Q: What does r2SCAN+rVV10 give for a rearranged form of amorphous Si3N4 with NH2 and NH, after adsorbing 3.4 HF per nm² (1.16 nm² cell) (remark: a rebuilt layer, which a real surface needn't reach; one patch of a glass that a learned potential made)?
A: The VBM of the upper half of the slab vs. vacuum is -5.57 eV and the conduction band minimum of the slab's upper half relative to vacuum is -0.95 eV.

Q: What does optB88-vdW//r2SCAN+rVV10 give for the reaction [C2H3O2]* + Hf(NO3)4 → NO3* + [C2H3O2]Hf(NO3)3* at a full inhibitor layer of acetic acid (bound by AcOH → C2H3O2* + ½ H2; 7.6 per nm²) on bare ruthenium(0001) (lateral cell area: 1.57 nm²) (remark: not checked against measurements; an inhibitor lifts off the surface, over an unknown barrier; an unconfirmed saddle; the adsorbed precursor is ionized, so this holds only at about one per cell)?
A: The activation energy from the adsorbed state is 0.73 eV.

Q: What does ωB97M-V//ωB97X-D3(BJ) give for the gas-phase dissociative ionization e⁻ + ZnH(OMe) → Zn(OMe)⁺ + H + 2 e⁻ (remark: not checked against measurements)?
A: The thermochemical threshold at 0 K is 11.89 eV.

Task: estimate the r²SCAN result for Cu on Ga's site in zinc-blende GaAs (F-43m) (in its lowest form at each charge).
Answer: lowest diagonal component of the elastic dipole tensor in its principal axes, for charge state -1 and a Fermi level at the valence band edge (positive if it swells the crystal) -5.4 eV, middle principal elastic dipole moment at charge -1, Fermi level at VBM (sign convention: positive expands the crystal) -1.0 eV and elastic dipole tensor, max. principal value (q = -1, E_F at VBM, > 0 for expansion) -1.0 eV

Q: What does RPBE on rescaled PBEsol geometries give for the solute Mn on the (100) surface of Cu (Fm-3m) (unreconstructed, with the step along [011], on the vicinal (9 -1 1) surface with terraces 11.4 Å wide, one Mn per 7.6 Å of step, with Mn attached to the step as an adatom)?
A: The Mn site moment, m(Mn) is 4.2 μB.

Task: estimate the r²SCAN result for interstitial nitrogen in Al1 Mo3 (Pm-3n) (remark: not checked against measurements).
Answer: relative formation energy of N (most stable site = 0) under extreme Mo-rich conditions, at which a native defect forms at no energy cost 0.00 eV, relative formation energy of N (most stable site = 0) under extreme Al-rich conditions, at which a native defect forms at no energy cost 0.00 eV and formation energy above that of the most favorable N site, for chemical potentials at the middle of their allowed range 0.00 eV

Q: What does r2SCAN+rVV10 give for the band of the bend of H bonded to Ge and Si (mixed with the bend of GeH bonded to two Si; the lower in wavenumber of 2 such; one mode per cell) at the reacting site after the step Cl* + H* → HCl(g) (with both atoms from the first of two neighbouring top atoms that aren't dimerised (SiH-Cl and GeH-H); each site atom also has an outer H) on otherwise H-covered Si(001)-2×1 (2.4 nm² cell) (remark: not checked against measurements; this method's intensities are noisy on Si and Ge, and weak ones by twofold or more; the product may have lower forms)?
A: The IR intensity per cell with the field normal to the surface is 0.3 km/mol.

Q: What does HSE06+rVV10 on r2SCAN+rVV10 geometries give for one Li atom on a free-standing 1H-WSe2 sheet with an isolated W vacancy (remark: the same calculation in r2SCAN+rVV10 missed its lab check)?
A: The E_bind at the most favourable binding site, free-atom reference, positive when bound is 4.30 eV, the transition-state energy for penetration relative to the free atom is -3.34 eV, the lowest-energy-site energy with respect to an adatom on the pristine monolayer is -3.12 eV and the energy of the penetration transition state referenced to the adatom on the pristine sheet is -2.16 eV.

Task: estimate the r²SCAN result for an O atom (bonded to 2 In and 1 Zn; 3.80 Å from the defect) at an O vacancy holding one H (charge +1; as H on metal; the missing O was bonded to 1 Ga and 3 Zn; nearest metals Ga at 1.8 Å, Zn at 2.1 Å, Zn at 2.3 Å, Zn at 2.8 Å and Zn at 2.9 Å) in a-InGaZnO4 (cooling rate 270 K/ps) (remark: not checked against measurements; a learned potential made the glass; without the cell's charged background, about 0.2 eV higher per unit of positive charge; with the core hole its sign may differ).
Answer: initial-state O 1s core-level binding energy shift relative to the O average in the defect-free film 0.15 eV and O 1s binding energy shift in the initial-state approximation, relative to the same atom without the defect 0.01 eV

Q: What does LDA give for Ga-substituted wurtzite Al0.75Sc0.25N (8.33% cation-site substitution) ((0001) growth plane, +1% biaxial strain, disorder represented by a single quasi-random Al32Sc12Ga4N48 supercell) (remark: the same calculation in HSE06 missed its lab check)?
A: The computed E_gap (counting any defect levels) is 3.20 eV.

Task: estimate the HSE06 ΔSCF result for an O atom (bonded to 3 Si at 1.81 to 1.85 Å; 4.5 Å from the defect's centre; 0.5 Å into the amorphous SiO2 from the interface) at an O vacancy (charge +1; spin moment 1 μB; 0.6 Å into the amorphous SiO2 from the interface) in a stack of SiO2 on (11-20) 4H-SiC (remark: atoms' shifts narrowly missed their lab check; one small model of the interface; the mean of any spin-split line).
Answer: oxygen 1s binding energy minus its average over the interior of the amorphous SiO2 lacking the defect 1.71 eV

Task: estimate the HSE result for a complex of tin incorporated on the silicon sublattice and fluorine incorporated on the oxygen sublattice in α-quartz SiO2 (charge 0, spin 1/2, about C1 symmetry, nucleus: O with 2 Si at 1.62 to 1.63 Å, 3.15 Å from the atom with the most spin).
Answer: ¹⁷O hyperfine coupling (A_xx + A_yy + A_zz)/3 -19.2 MHz, ¹⁷O anisotropic HFCC A_aniso (A∥ = A_iso + 2A_aniso) -3.31 MHz, quadrupolar coupling constant χ of oxygen-17 -5.34 MHz, asymmetry parameter of the electric-field-gradient (EFG) tensor 0.20, Voronoi atomic spin population ρ 0.039 electrons and net s-electron spin within the atom's projector augmented-wave sphere 0.002 electrons

Task: estimate the rev-vdW-DF2 result for a substitutional Cu atom in the top layer of Pd(100).
Answer: Cu height above the topmost atoms of the clean surface -0.13 Å, off-centre displacement of the copper atom 0.13 Å, distance from the copper atom to its nearest palladium neighbor 2.64 Å, net charge on copper (Bader partitioning) 0.22 e and maximum relaxation distance of any host atom 0.02 Å

Q: What does r²SCAN give for tin incorporated on the titanium sublattice in tetragonal BaTiO3 (P4mm) (remark: the perfect host is probably unstable at 0 K; this charge state isn't settled)?
A: The closest tin–oxygen distance, charge state +1 is 2.04 Å and the magnitude of the Sn displacement from its lattice site for defect charge +1 is 0.10 Å.

Task: estimate the one-shot HSE06 on r2SCAN+rVV10 orbitals and geometries result for a free-standing (100)-cut membrane of rutile-structured TiO2 (P42/mnm) comprising 6 cationic layers ((2×2) cell, 3 HF(ads)/54 Å² on each side) (remark: not checked against measurements; these methods wrongly put other TiO2 phases below rutile).
Answer: relative energy (bulk P42/mnm rutile plus free HF at 0 K taken as zero) -85.0 meV per cation

Q: What does r²SCAN give for Y,Sc-codoped t-HfO2 (P42/nmc) with 6.25% Y and 6.25% Sc on the cation sublattice and 3.12% of O sites vacant for charge compensation (unstressed, disorder represented by a single Hf28Y2Sc2O62 quasirandom cell) (remark: the same calculation in r2SCAN+rVV10 missed its lab check; the tetragonal cell is distorted, and is tetragonal only on average)?
A: The ΔE vs. Pca2_1 is -5.5 meV per formula unit.

Task: estimate the rev-vdW-DF2 result for an ordered monolayer of the thiol C12H23F3S (R-SH → RS* + H*, R = 12,12,12-trifluorododecyl, H* on a surface anion) on bare m-WO3(001) surface (Γ = 1.84 molecules nm⁻², 1/cell) (remark: this kind of calculation missed its lab check; such changes were mostly too negative; protons moved, so the layer isn't quite the equation's product).
Answer: ΔWF upon coating (vacuum-level offset, band bending not included) -1.07 eV

Q: What does LAK on r2SCAN geometries give for GaN:Te (P63mc, [Te] = 2.7×10²¹ cm⁻³, 6.25% of N sites) (neutral dopants in a periodic supercell, undoped r2SCAN lattice parameters, without SOC) (remark: not checked against measurements; its carriers are neither clearly free nor bound; the valence band edge is ill-defined)?
A: The computed mean in-gap impurity-band position ⟨E_IB⟩ − E_VBM is 0.62 eV, the computed E_min − E_VBM for the impurity band in the gap is -0.14 eV, the computed top of the impurity band in the band gap, measured from the valence band maximum is 1.17 eV, the in-gap impurity band filling is 100 %, the percentage tellurium character of the dopant-induced band in the gap is 39 % and the degree of localisation of the in-gap impurity band on the atoms neighbouring Te is 16 %.

Task: estimate the HSE06-D3//r2SCAN+rVV10 result for H2S on the fluorinated (0001) surface of wurtzite ZnO, bridging F density 5.6 nm⁻² (coverage 0.92 per nm², reacted: split into SH (on Zn) and H (on F), 1 S-H bond opened) (remark: not checked against measurements; the slab has an unscreened polarization field; other products may be lower).
Answer: reactive adsorption energy relative to the gas-phase molecule (negative = exothermic) -1.14 eV

Q: What does r2SCAN+rVV10 give for the reaction PH3(g) + H* → PH2* + H2(g) (exchange with a surface group; the two bonds swap partners) at a surface Ge atom on hydrogen-passivated germanium (111) surface (1.25 nm² slab cell) (remark: not checked against measurements)?
A: The activation barrier relative to the adsorbed state is 1.98 eV, the transition-state energy relative to the separated reactants is 1.85 eV, the reverse activation barrier measured from the adsorbed final state is 2.22 eV and the effective energy barrier including the desorption step (largest climb from any state to any later state) is 1.98 eV.

Q: What does r2SCAN ΔSCF on r2SCAN+rVV10 geometries give for a C atom (in C8H10O2Ru; bonded to 3 H and C; one of 2 alike) of the adsorbed product of the step Ru(dmbd)(CO)3 → Ru(dmbd)(CO)2* + CO* (dmbd = 2,3-dimethylbutadiene) on clean (110) surface of tantalum (coverage 0.81 × 10¹⁴ cm⁻²) (remark: not checked against measurements; the product may have lower forms)?
A: The initial-state part of the C 1s shift (relative to C bonded to 3 H and C in gaseous Ru(dmbd)(CO)3, after adding the adsorbate-free surface's work function) is 0.65 eV.

Q: What does PBEsol (partly with r2SCAN force constants) + T-matrix and Boltzmann transport give for Mo on C's site in 4H-SiC (P63mc) (4H polytype, hexagonal (h) C site, charge +2, Mo relaxed off the site, like an interstitial beside a vacancy, no free-carrier scattering, 1e20 defects/cm³, averaged over directions) (remark: the same calculation in r2SCAN missed its lab check on dopants that give free carriers; the defect's scattering is probably a little low; from a small supercell, whose images affect the defect strongly)?
A: The κ_L (300 K, defect IFC perturbation only) is 144 W/mK.

Task: estimate the GGA-PBEsol result for a rutile-type TiO2–SiO2 superlattice with (001) interfaces (period: 5 + 1 cation planes, stress: 0, space group: C2/m, axes: ideal rutile, a ≤ b) (remark: the same calculation in r2SCAN+rVV10 missed its lab check; undoped rutile TiO2 comes out much too soft).
Answer: soft phonon frequency for polarization along a 89 cm^-1, polar soft-mode frequency ω_SM along b 89 cm^-1, wavenumber of the soft transverse optical phonon polarised along c 114 cm^-1, soft-mode share of the a-axis lattice permittivity 0.16, relative contribution of the soft mode to the lattice dielectric constant along b 0.16 and fractional soft-mode contribution to ε_ion along c 0.68

Q: What does harmonic transition-state theory on rev-vdW-DF2 give for formation of cyclo[CH2CH2CH2CHCH2CH2CHCH]* and H* from cyclo[CH2CH2CH2CH2CH2CH2CHCH]* on the IrAl(110) facet with Al/Ir termination (remark: this method missed its lab check on barriers)?
A: The decadic logarithm of the forward rate coefficient in s⁻¹ at 200 °C is 0.7, the decadic logarithm of the forward rate coefficient in s⁻¹ at 300 °C is 2.7, the decadic logarithm of the forward rate coefficient in s⁻¹ at 400 °C is 4.2, the log10 k_b (s⁻¹ per site, unit coverages) at 300 °C is 5.2 and the log10 of the reaction probability per incident gas molecule at 300 °C is -1.9.